Br7FeZr (Pc, No. 7) / r2SCAN+U+rVV10 shifted to the HSE06 gap / calculated onset–gap separation (E_onset − E_gap) 0.04 eV / lowest photon energy with direct absorption coefficient α_dir ≥ 10 μm⁻¹ 2.92 eV / optical absorption coefficient for vertical transitions at a wavelength of 589 nm 0.00 per μm / ideal solar cell efficiency for a 0.5 μm thick absorber with direct absorption only 7.7 %
Al3Ga (I4/mmm, No. 139) / r²SCAN / real part of the dielectric constant at a wavelength of 633 nm -63 / ε2 at 633 nm 33
B2Mg2NiRh5 (P4/mbm, No. 127) / r²SCAN / electric field gradient (EFG) Vzz at magnesium nuclei -0.46 ×10²¹ V/m² / EFG asymmetry (Mg) 0.12 / magnitude of the Mg quadrupole coupling constant 2.22 MHz / highest Mg NQR frequency 0.665 MHz / electric field gradient (EFG) Vzz at nickel nuclei 1.89 ×10²¹ V/m² / EFG asymmetry (Ni) 0.00
CaGe3Ni (I4mm, No. 107) / r²SCAN / magnitude of the Ni quadrupole coupling constant 8.39 MHz / highest Ni NQR frequency 4.20 MHz
F6MgPdZn (P-31c, No. 163) / r²SCAN / elastic modulus c11 162 GPa / elastic modulus c12 87.1 GPa / elastic modulus c13 78.7 GPa / elastic modulus c33 103 GPa / elastic modulus c44 50.9 GPa / elastic modulus c15 11.8 GPa
Al2CaTe4 (I422, No. 97) / r2SCAN+rVV10 / volume per atom 31.3 Å³/atom
EuF6NaRb2 (I4/m, No. 87) / r²SCAN / minimum europium–fluorine bond distance d_min 2.21 Å / minimum sodium–fluorine bond distance d_min 2.27 Å / minimum rubidium–fluorine bond distance d_min 2.91 Å
BiKO8W2 (C2/c, No. 15) / r²SCAN / me* (DOS) 3.5 m_e / effective density of states at the conduction band edge at 300 K 1.7e+20 cm⁻³ / ΔE to next CB 0.19 eV / hole effective mass 1.2 m_e / mh* (DOS) 2.1 m_e / VB effective density of states at 300 K 7.7e+19 cm⁻³
InSnSb (P3m1) / r2SCAN+rVV10 / reflectance at 450 nm 81 % / reflectance at 550 nm 79 % / reflectance at 633 nm 80 % / reflectance at 650 nm 80 %
MnNbPd6 (P4/mmm, No. 123) / r²SCAN / μ_0M_s 0.45 T / Fermi-level spin polarization 16 %
RuRhSi2 (Cm) / r²SCAN / plasma frequency 4.09 eV / rms band velocity at the Fermi level 5.35 ×10⁵ m/s / product of electrical resistivity ρ and carrier mean free path λ 16.5 ×10⁻¹⁶ Ω m² / minimum plasma frequency 2.73 eV / maximum Drude plasma frequency 4.88 eV / resistivity scaling figure of merit ρλ for the best axis 11.5 ×10⁻¹⁶ Ω m²
C10H10FeN12O2 (P2_1/c, No. 14) / r2SCAN+rVV10 / avg. Bader charge (Fe) 1.35 e / avg. Bader charge (C) 0.65 e / avg. Bader charge (O) -1.22 e / avg. Bader charge (N) -0.72 e / avg. Bader charge (H) 0.33 e
KTl4Cl5 (Immm) / r2SCAN+rVV10 / electric field gradient (EFG) Vzz at potassium nuclei 0.48 ×10²¹ V/m² / EFG asymmetry (K) 0.70 / magnitude of the K quadrupole coupling constant 0.703 MHz / highest K NQR frequency 0.379 MHz
As2Br9Cs3 (P-3m1, No. 164) / HSE / calculated band gap 2.55 eV
CsRb2Te2 (Cmcm, No. 63) / r2SCAN+rVV10 / E_form -1.10 eV/atom
FrH8N3 (C222_1, No. 20) / r2SCAN+rVV10 shifted to the HSE06 gap / na(589 nm) 1.64 / real part of the refractive index for E ∥ b at 589 nm 1.72 / refractive index for 589 nm light polarised parallel to the c-axis 1.62
Tl2Ca3Cl8 (C2/m) / HSE / calculated direct gap Eg^dir 5.65 eV / calculated fundamental gap including spin–orbit effects 5.26 eV / calculated SOC-corrected minimum direct gap 5.27 eV
Al5Ba2InSr3 (P-6m2, No. 187) / r²SCAN / volume-specific absorption cross-section σ_abs/V of a small sphere in H₂O (400–700 nm) 20 μm²/μm³ / volume-specific absorption cross-section σ_abs/V of a small sphere in H₂O (700–1350 nm) 7.5 μm²/μm³
AlCr2MnSe6 (R3, No. 146) / r²SCAN / magnetization M 1.00 μB per atom
Rh2Cu (C2/m) / r²SCAN / N(EF) 1.08 per eV per atom
BGaRu2 (Cmcm, No. 63) / r²SCAN / average QTAIM atomic volume of Ru 14.6 Å³ / average QTAIM atomic volume of Ga 10.7 Å³ / average QTAIM atomic volume of B 7.3 Å³
PdV2Te6 (C2/m) / r2SCAN+rVV10 / electric field gradient (EFG) Vzz at palladium nuclei 2.85 ×10²¹ V/m² / EFG asymmetry (Pd) 0.81 / magnitude of the Pd quadrupole coupling constant 45.4 MHz / highest Pd NQR frequency 12.4 MHz / electric field gradient (EFG) Vzz at vanadium nuclei -2.14 ×10²¹ V/m² / EFG asymmetry (V) 0.54
Au4BaIn2 (I4/mmm, No. 139) / r²SCAN / In 5p orbital occupancy per atom 2.4 / mean energy of the filled indium 5p states measured from the Fermi level -3.83 eV
Aurivillius-phase Bi4O15SrTi4 (Cmc2_1, No. 36) / r²SCAN / O 2p orbital occupancy per atom 5.0 / O 2p-band center vs. VBM (occupied states) -2.35 eV